Simulation summary

With OFR2, we obtain for monoclinic Cu2Sb2SeSTe2 (space group P2/m) a calculated E_gap of 0.3 eV.

With PBEsol, we obtain for a monoclinic MnAsSe(001) slab (space group P2_1/c) (film 8.0 angstroms in thickness) a work function of 4.9 eV.

With HISS, we obtain for a sheet of monoclinic HfTi2VSe8 (space group P2/m) (2 layers thick) a maximum site-projected spin moment of 1.832 μB.

With r²SCAN, we obtain for CsRb2Au3Sb2 (space group R-3m) (remark: doubtful) an electron band mass of 0.34 m₀.

With PBEsol, we obtain for orthorhombic SnHg3Se4 (space group Pmn2_1) a formation energy of -0.2 eV per atom.

Calculations on Ge substituting for As (Ge_As) in monoclinic Zn3AsCl3 (space group Pm) (substituted fraction x = 1/4) with LDA (remark: doubtful) yield a net spin magnetization integrated over the cell of 0.328 μB and a maximum site-projected spin moment of 0.112 μB.

With PBEsol, we obtain for monoclinic PtNiCu6 (space group C2/m) a mean density of states in a window of roughly ±0.4 eV centred on EF of 0.542 states/eV per atom.

Calculations on the (110) surface of WMn2Ga (space group Fm-3m) (8.3 Å film) with PBEsol yield a net magnetic moment μ of 0.5 μB per atom.

Calculations on a cubic VRuIrGa(110) slab (space group F-43m) (film 4.2 angstroms in thickness) with MACE-MPA-0 (machine-learned potential) yield a surface energy per unit area of 1.9 J/m².

With PBEsol, we obtain for tetragonal MnFe8 (space group I4/mmm) a mean density of states in a window of roughly ±0.2 eV centred on EF of 1.027 states/eV per atom, a near-EF spin polarization of 45.45 % and a maximum site-projected spin moment of 2.114 μB.

Calculations on a hexagonal Zr3Ni4Si2(10-10) slab (space group P-62m) (film 16.3 angstroms in thickness) with r²SCAN yield a work function of 3.8 eV.

With optB88-vdW, we obtain for a sheet of tetragonal Hf3Se2 (space group I4/mmm) (1 monolayer) (remark: doubtful: the average over energy may be far from the value at the Fermi level itself, and can even change the other way) a mean density of states in a window of roughly ±0.2 eV centred on EF of 0.300 states/eV per atom.

With HSE06, we obtain for Tl substituting for Hg in Mg3HgZn2Te6 (space group P3m1) (1 in 4) a calculated electronic gap between occupied and empty levels of 0.000 eV.

With HSE06+D3(BJ), we obtain for vanadium substituting for Ta (site 1 of 2) in 4Hb-TaS2 (space group P6_3/mmc) (substituted fraction x = 1/12) (remark: doubtful: it includes the strain energy of another functional's geometry) a substitutional energy of -0.2 eV.

With r²SCAN, we obtain for monoclinic Mn6Al17CdSi2 (space group Cm) a calculated electronic gap between occupied and empty levels of 0.000 eV.

With HSE06, we obtain for Ta substituting for Yb (Ta_Yb) in C14 YbOs2 (substituted fraction x = 1/12) a mean density of states in a window of roughly ±0.4 eV centred on EF of 0.830 states/eV per atom.

With PBEsol, we obtain for a neutral vacant W site (Va_W) (site 2 of 3) in hexagonal VW5N6 (space group P-6m2) (48-atom cell, μi = μi(pure element)) (remark: doubtful) a defect formation enthalpy ΔHf of -2.2 eV.

Calculations on Hg substituting for Ga (5-fold site) in CaPt4Ga6 (space group P-6m2) (1 in 18) with r2SCAN+SOC (remark: doubtful: it includes the strain energy of another functional's geometry) yield a substitutional energy of 1.3 eV.

Calculations on the (10-10) surface of MgCeCu2 (space group P63/mmc) (11.8 Å film) with PBEsol yield a mean density of states in a window of roughly ±0.2 eV centred on EF of 3.050 states/eV per atom.

Calculations on a neutral vacant Ba site (Va_Ba) in tetragonal Ba2AlNbO6 (space group P4/mmm) (30-atom host supercell) with PBEsol yield a net spin magnetization integrated over the cell of 2 μB and a maximum site-projected spin moment of 0.288 μB.

With rVV10, we obtain for a neutral Ta-on-Nb antisite (site 2 of 2) in TaNb2MoS8 (space group Cm) (24-atom cell) a mean density of states in a window of roughly ±0.4 eV centred on EF of 0.597 states/eV per atom.

Calculations on Mo substituting for Fe (Mo_Fe) in rhombohedral Nb2V3Fe (space group R-3m) (substituted fraction x = 1/4) with HSE06 yield a mean density of states in a window of roughly ±0.4 eV centred on EF of 0.444 states/eV per atom.

Calculations on rhombohedral ZrOHBr (space group R3m) with rev-vdW-DF2 yield a mean atomic volume of 15 Å3/atom.

With PBEsol, we obtain for a tetragonal CrFeCo2(100) slab (space group I-4m2) (film 5.2 angstroms in thickness) (remark: doubtful) a nearest-neighbor distance averaged over all atoms of 2.412 Å, a film thickness (nucleus to nucleus) of 3.467 Å and a minimum distance between any two atoms of 2.381 Å.